{"formula": "reaction Al(CH3O)* → Al* + CH3O* on Al-terminated D023-ZrAl3(110)", "xc": "rev-vdW-DF2", "remark": "this method puts whole depositions too far uphill", "ΔEr (each adsorbed species calculated separately) [eV]": -0.48}
{"formula": "conversion of adsorbed Rh(acac)(CO)2 into Rh(CH3C(O)CHC(CH2)O)(CO)2* and H* on Rh(111) pre-covered with 7.6 CO species nm⁻²", "case": "1.57 nm² cell, acac: acetylacetonate", "xc": "harmonic transition-state theory on r2SCAN+rVV10//rev-vdW-DF2", "remark": "the same calculation in rev-vdW-DF2 missed its lab check on clean surfaces' barriers; the barrier may be far too high, as the path may not begin at the reactant's lowest pose; the slab's lower magnetic state isn't used; may be too fast, as any rise to the separated fragments isn't counted", "log10 of the forward rate coefficient in s⁻¹ at 200 °C": 5.8, "log10 of the forward rate coefficient in s⁻¹ at 300 °C": 6.7, "log10 of the forward rate coefficient in s⁻¹ at 400 °C": 7.3, "common logarithm of the reaction probability per surface collision from the gas phase at 300 °C, layer blocking not included": 0.0}
{"formula": "oxidative addition reaction Ni(PF3)3 + CH4 → NiH(CH3)(PF3)3 in the gas phase", "xc": "ωB97M-V on a saddle from the learned potential OrbMol-v2", "remark": "not checked against measurements; DFT didn't confirm this saddle", "singlet TS electronic energy with respect to the isolated reactants [kJ mol⁻¹]": 116.9}
{"formula": "O adatom on Si-terminated PtSi(011) (axes b < a < c) at an Si precoverage of 15.8 nm⁻²", "case": "surface cell area 1.58 nm²", "xc": "r2SCAN+rVV10//rev-vdW-DF2", "remark": "the same calculation in rev-vdW-DF2 missed its lab check on clean surfaces; the search may have missed a lower arrangement of the layer", "formation energy w.r.t. H2O(g) + H2(g) [eV]": -1.16}
{"formula": "wurtzite AlN", "sg": "P63mc", "case": "Ir on Al's site, charge 0, spin 1, about C3v symmetry, nucleus: Al with 4 N at 1.89 to 1.90 Å, 5.4 Å from the atom with the most spin, mean of 3 alike", "xc": "PBEsol on HSE06 geometries", "aluminum-27 nuclear quadrupole coupling eQV_zz/h [MHz]": 1.78, "spin-up minus spin-down electron count in the atom's Voronoi cell [electrons]": 0.001}
{"formula": "gas-phase ligand exchange Hf(N(CH3)2)4 + SiH(CH3)3 → HfH(N(CH3)2)3 + Si(CH3)3(N(CH3)2)", "xc": "PBE0-D3(BJ)//ωB97X-D3(BJ)", "remark": "not checked against measurements", "298 K activation enthalpy for the singlet channel measured from the separated-reactant asymptote [kJ mol⁻¹]": 40.9}
{"formula": "wurtzite GaN", "sg": "P63mc", "case": "Fe on Ga's site next to interstitial Be, charge +1, Cs symmetry, local vibrational mode: the 2nd highest of 7", "xc": "RPBE at r2SCAN's lattice", "remark": "may lie within the host's longitudinal optical band", "ω_harm [cm^-1]": 779}
{"formula": "In-Ga-Zn oxide (amorphous, 1:1:4 metal atomic ratio)", "case": "Zn atom (bonded to 4 O; 3.57 Å from the defect) at an O vacancy holding one H (charge +1; as H on metal; the missing O was bonded to 1 In and 2 Zn; nearest metals Zn at 1.7 Å, Zn at 1.7 Å, Zn at 2.8 Å, In at 3.0 Å and In at 3.3 Å)", "xc": "HSE06 on r2SCAN geometries", "remark": "such values missed their lab check; a learned potential made the glass; includes a lasting rearrangement of the glass", "C_Q(⁶⁷Zn) [MHz]": 26.4}
{"formula": "the aqueous cleavage of the W-O bond of WO2(OH)-OWO2OH (a cluster model of WO3) by H2O2 (keeping its O-O bond)", "case": "3 further explicit waters, etchant at 1 mol/L, a path on which the metal first binds the new group", "xc": "ωB97M-V/SMD//B3LYP-D4", "remark": "this method missed its lab check; the change with temperature is unreliable; the metal has fewer neighbors than in many solids, so may react far more easily than its film; the metal may hold too few waters; ωB97M-V's barriers on metals are below measured ones; forms with a further bridge, which can be much lower, were left out", "Gibbs energy of activation at 80 °C taken as the largest increase from the reactants or any preceding minimum [kJ mol⁻¹]": 59.6, "per-bond log10 TST rate (rate in s⁻¹) for 1 M etchant at T = 80 °C": 4.0}
{"formula": "SiH3Cl(ads) → SiH3(ads) + Cl(ads) over Cl-precovered (6.9 per nm²) Ni/Si-terminated NiSi(111)", "case": "surface cell area 1.16 nm²", "xc": "optB88-vdW//rev-vdW-DF2", "remark": "the same calculation in rev-vdW-DF2 missed its lab check on clean surfaces' barriers; the layer rearranges into a higher form than its reference, and a lower one may exist; the surface itself rearranges; DFT didn't follow the whole path", "Ea of the reverse step, with the products adsorbed apart as the reference [eV]": 1.73}
{"formula": "In-Ga-Zn oxide (amorphous, 1:4:1 metal atomic ratio)", "case": "Ga atom (bonded to 6 O; 3.34 Å from the defect) at interstitial H (charge -1; as H on metal; nearest metals Ga at 1.6 Å, Ga at 2.1 Å, In at 3.1 Å, Ga at 3.3 Å and Ga at 3.4 Å)", "xc": "HSE06 on r2SCAN geometries", "remark": "such values missed their lab check; a learned potential made the glass; usually not the lowest form at this charge; includes a lasting rearrangement of the glass", "C_Q (e²qQ/h) of ⁷¹Ga [MHz]": 12.4}
{"formula": "4H-SiC", "case": "selenium substituting for carbon (SeC), 4H polytype, charge +1, spin 1/2, on the hexagonal site of C, about Cs symmetry, nucleus: C with 4 Si at 1.87 to 1.89 Å, 3.17 Å from the atom with the most spin", "xc": "r2SCAN on HSE06 geometries", "remark": "rough, as it's sensitive to the k-mesh; in a test radical the isotropic part was over 25% off the all-electron value", "isotropic HFCC for ¹³C [MHz]": 22.0, "dipolar part of the ¹³C hyperfine interaction, (A∥ − A_iso)/2 [MHz]": 1.60}
{"formula": "cubic PtAl2", "sg": "Fm-3m", "case": "lithium substituting for aluminum (LiAl)", "xc": "r2SCAN meta-GGA", "remark": "not checked against measurements", "heat of solution of lithium (references: bulk Li and bulk Al) [eV]": 0.89}
{"formula": "the reaction CH3CH* → CH3* + CH* on Co/Si-terminated CoSi2(110)", "xc": "rev-vdW-DF2", "remark": "this method missed its lab check", "barrier height from the adsorbed reactant to the transition state [eV]": 2.03}
{"formula": "the gas-phase protolysis NbCl4I + HI → NbCl3I2 + HCl", "xc": "ωB97X-D3(BJ)", "molar reaction entropy ΔrS at T = 298 K and p = 1 bar [J/(mol K)]": -2.6, "vibrational zero-point term in ΔrH [kJ mol⁻¹]": 1.9}
{"formula": "In-Ga-Zn oxide (amorphous, 2:1:2 metal atomic ratio)", "case": "O atom (bonded to 2 In and 1 Zn; 3.13 Å from the defect) at an O vacancy (charge 0; the missing O was bonded to 3 In and 1 Zn; nearest metals In at 1.7 Å, Zn at 1.8 Å, In at 2.1 Å, In at 2.6 Å and Zn at 3.5 Å)", "xc": "r2SCAN meta-GGA", "remark": "not checked against measurements; a learned potential made the glass; with the core hole its sign may differ", "initial-state chemical shift of the O 1s binding energy from its mean in the defect-free film [eV]": -0.20, "initial-state ΔBE(O 1s) vs. the same atom without the defect [eV]": 0.11}